Simulation summary

vdW-DF2 predicts that the tetragonal Rh2Pt3(101) surface (I4/mmm) (8.1 Å thick) has a DOS near EF (about ±0.2 eV) of 1.936 states/eV per atom.
HISS gives BaMgO2 (Pnma) a calculated smallest valence-to-conduction band gap at the same k-point of 5.582 eV.
WC gives trigonal ZrTa4Nb3N8 (P3m1) (remark: doubtful: it includes the strain energy of another functional's geometry) an enthalpy of formation of -1.6 eV atom⁻¹.
DFT (r2SCAN) predicts that the orthorhombic Pd3As2(010) surface (Ibam) (10.2 Å thick) has a surface formation energy of 0.7 J/m^2.
DFT (r2SCAN) gives the (10-11) surface of Ca3N2 (P-3m1) (14.8 Å film) a VBM depth below vacuum of 2.5 eV.
DFT (r2SCAN) gives tetragonal LaAuCuGa2 (P4/nmm) a DOS near EF (about ±0.2 eV) of 0.534 states/eV per atom.
vdW-DF-cx gives a neutral indium antisite on the lanthanum site in tetragonal La2NiIn10 (I4/mmm) (cell size N_atoms = 26) (remark: doubtful) a DOS near EF (about ±0.4 eV) of 0.386 states/eV per atom.
DD-PBE0 gives Te substituting for Br (site 2 of 2) in CaH2PbO2Br2 (Cm) (1 in 8) a calculated max. energy gap near EF of 2.260 eV, a calculated energy gap between occupied and unoccupied states of 0.413 eV, a net spin magnetization integrated over the cell of 1 Bohr magnetons and a largest local magnetic moment (spin contribution) of 0.546 Bohr magnetons.